Simulation summary

Within r2SCAN meta-GGA, RhPt₂Zn₅ [I4/mmm] is found to have an interband contribution to ε_2 at 3 eV of 11 and an interband contribution to ε_2 at 5 eV of 9.6.
La4IrPd2 [C2/m] was studied in r2SCAN meta-GGA, where its interband contribution to ε_2 at 0.5 eV equals 63, its interband contribution to ε_2 at 0.75 eV equals 35, its interband contribution to ε_2 at 1 eV equals 28, its interband contribution to ε_2 at 1.25 eV equals 22, its interband contribution to ε_2 at 1.5 eV equals 21 and its interband contribution to ε_2 at 2 eV equals 16.
Ba₂LaIn₃ [Cmmm] was studied in r2SCAN meta-GGA, where its interband contribution to ε_2 at 0.5 eV equals 71, its interband contribution to ε_2 at 0.75 eV equals 34, its interband contribution to ε_2 at 1 eV equals 24, its interband contribution to ε_2 at 1.25 eV equals 27, its interband contribution to ε_2 at 1.5 eV equals 28 and its interband contribution to ε_2 at 2 eV equals 19.
ScPd₂Ge₃ [I4/mmm] was studied in r2SCAN meta-GGA, where its interband contribution to ε_2 at 3 eV equals 13 and its interband contribution to ε_2 at 5 eV equals 6.5.
Pt3Cu3Zn2 [Pmmm] was studied in r2SCAN meta-GGA, where its interband contribution to ε_2 at 0.5 eV equals 44, its interband contribution to ε_2 at 0.75 eV equals 31, its interband contribution to ε_2 at 1 eV equals 32, its interband contribution to ε_2 at 1.25 eV equals 31, its interband contribution to ε_2 at 1.5 eV equals 24 and its interband contribution to ε_2 at 2 eV equals 17.
Within r2SCAN+rVV10, Ba₂Sn₂Bi [Cmmm] is found to have an interband contribution to ε_2 at 3 eV of 13 and an interband contribution to ε_2 at 5 eV of 5.9.
Within r2SCAN meta-GGA, Mg₂Al₃Sn [R3̄m] is found to have an interband contribution to ε_2 at 3 eV of 9.9 and an interband contribution to ε_2 at 5 eV of 2.2.
Ba2PdCuSn4 [Amm2] was studied in r2SCAN meta-GGA, where its interband contribution to ε_2 at 3 eV equals 11 and its interband contribution to ε_2 at 5 eV equals 6.0.
Sc₂MoC₃ [Pbam] was studied in r2SCAN meta-GGA, where its interband contribution to ε_2 at 3 eV equals 11 and its interband contribution to ε_2 at 5 eV equals 9.5.
Within r2SCAN meta-GGA, Sc₂CrFe₃ [P6₃/mmc] is found to have an interband contribution to ε_2 at 3 eV of 16 and an interband contribution to ε_2 at 5 eV of 8.6.
Within r2SCAN meta-GGA, Sr₃Pt₈Bi [R3m] is found to have an interband contribution to ε_2 at 0.5 eV of 74, an interband contribution to ε_2 at 0.75 eV of 57, an interband contribution to ε_2 at 1 eV of 37, an interband contribution to ε_2 at 1.25 eV of 23, an interband contribution to ε_2 at 1.5 eV of 20 and an interband contribution to ε_2 at 2 eV of 20.
Within r2SCAN meta-GGA, TaNb₆Zn [Amm2] is found to have an interband contribution to ε_2 at 0.5 eV of 100, an interband contribution to ε_2 at 0.75 eV of 75, an interband contribution to ε_2 at 1 eV of 54, an interband contribution to ε_2 at 1.25 eV of 43, an interband contribution to ε_2 at 1.5 eV of 36 and an interband contribution to ε_2 at 2 eV of 28.
Within r2SCAN meta-GGA, LaPtAl₂Si [I4mm] is found to have an interband contribution to ε_2 at 3 eV of 15 and an interband contribution to ε_2 at 5 eV of 8.6.
Within r2SCAN+rVV10, Ba₂GeAsP [P2₁/m] is found to have an interband contribution to ε_2 at 0.5 eV of 17, an interband contribution to ε_2 at 0.75 eV of 21, an interband contribution to ε_2 at 1 eV of 10, an interband contribution to ε_2 at 1.25 eV of 6.0, an interband contribution to ε_2 at 1.5 eV of 5.2 and an interband contribution to ε_2 at 2 eV of 4.7.
Sc₂SbTe [R3m] was studied in r2SCAN+rVV10, where its interband contribution to ε_2 at 3 eV equals 9.8 and its interband contribution to ε_2 at 5 eV equals 8.5.
Within r2SCAN meta-GGA, Zr₂CTe [R3m] is found to have an interband contribution to ε_2 at 0.5 eV of 17, an interband contribution to ε_2 at 0.75 eV of 35, an interband contribution to ε_2 at 1 eV of 27, an interband contribution to ε_2 at 1.25 eV of 25, an interband contribution to ε_2 at 1.5 eV of 19 and an interband contribution to ε_2 at 2 eV of 14.
Sc2RhZn [Pmma] was studied in r2SCAN meta-GGA, where its interband contribution to ε_2 at 0.5 eV equals 66, its interband contribution to ε_2 at 0.75 eV equals 41, its interband contribution to ε_2 at 1 eV equals 31, its interband contribution to ε_2 at 1.25 eV equals 24, its interband contribution to ε_2 at 1.5 eV equals 19 and its interband contribution to ε_2 at 2 eV equals 12.
Within r2SCAN meta-GGA, BaPdGaAl [R3m] is found to have an interband contribution to ε_2 at 0.5 eV of 59, an interband contribution to ε_2 at 0.75 eV of 32, an interband contribution to ε_2 at 1 eV of 17, an interband contribution to ε_2 at 1.25 eV of 12, an interband contribution to ε_2 at 1.5 eV of 8.5 and an interband contribution to ε_2 at 2 eV of 6.5.
Within r2SCAN meta-GGA, La2Zn5Pb [Cmcm] is found to have an interband contribution to ε_2 at 0.5 eV of 68, an interband contribution to ε_2 at 0.75 eV of 41, an interband contribution to ε_2 at 1 eV of 31, an interband contribution to ε_2 at 1.25 eV of 29, an interband contribution to ε_2 at 1.5 eV of 28 and an interband contribution to ε_2 at 2 eV of 23.
Within r2SCAN meta-GGA, Zn₅Ga₆Al [C2/m] is found to have an interband contribution to ε_2 at 0.5 eV of 59, an interband contribution to ε_2 at 0.75 eV of 38, an interband contribution to ε_2 at 1 eV of 29, an interband contribution to ε_2 at 1.25 eV of 34, an interband contribution to ε_2 at 1.5 eV of 36 and an interband contribution to ε_2 at 2 eV of 28.
Within r2SCAN meta-GGA, CuSnAs₂ [Pmn2₁] is found to have an interband contribution to ε_2 at 3 eV of 10 and an interband contribution to ε_2 at 5 eV of 10.
Ta5Mo4Ir [P4/mmm] was studied in r2SCAN meta-GGA, where its interband contribution to ε_2 at 3 eV equals 18 and its interband contribution to ε_2 at 5 eV equals 17.
La₆Au₅In [Immm] was studied in r2SCAN meta-GGA, where its interband contribution to ε_2 at 3 eV equals 5.7 and its interband contribution to ε_2 at 5 eV equals 8.1.
CaRhIrAs₂ [I4̄m2] was studied in r2SCAN meta-GGA, where its interband contribution to ε_2 at 3 eV equals 13 and its interband contribution to ε_2 at 5 eV equals 7.6.